When a (110)-oriented surface of Nb₅Cu intermetallic (P4/mmm) (7.0-Å-thick slab) is calculated with PBEsol, the density of states within about 0.2 eV of the Fermi level is 1.206 states/eV per atom.